Simulation summary

Task: estimate the HSE12 result for the neutral gallium vacancy (V(Ga)) (next to 3 N and 1 P) in Ga6N2P3As (P3m1, #156) (48-atom simulation cell) (remark: doubtful: the moment doesn't fit the electron count, so bands are partly filled on this k-mesh).
Answer: theoretical maximum bandgap in the neighbourhood of the Fermi energy 0.206 eV, theoretical E_LUMO − E_HOMO 0.000 eV, cell spin magnetic moment 2 μ_B and max. atomic spin moment m_s 0.572 μ_B

Q: What does PBEsol+D3(BJ) give for Cd3S2Se (P63mc)?
A: The theoretical maximum bandgap in the neighbourhood of the Fermi energy is 0.827 eV and the theoretical E_LUMO − E_HOMO is 0.827 eV.